First-principles data

Calculations on Br6K2Se (Fm-3m) (+2.25% equibiaxial strain in (001)) with DFT (PBEsol) yield a mass density of 3.744 g/cm³, a mean nearest-neighbour (NN) spacing of 2.809 Å, a shortest K nearest-neighbour distance of 3.655 Å, a longest K bond length in the first coordination shell of 3.742 Å and a lattice strain perpendicular to the (001) planes of -2.572 %.